Task: estimate the r2SCAN+rVV10 on r2SCAN geometries result for cleavage through a sheet of interstitial F in the (111) plane of Al (Fm-3m) (3.63 F per nm² or 1 per 4 primitive cells of the plane, neutral cell, cut between atomic planes 2.30 Å apart) (remark: not checked against measurements).
Answer: E_seg per F atom (bulk → relaxed cleavage surface, negative values weaken cohesion) -2.09 eV, relative change in relaxed work of separation with respect to the pure crystal -55.2 % and relaxed W_sep (total for the two surfaces) 0.988 J m⁻²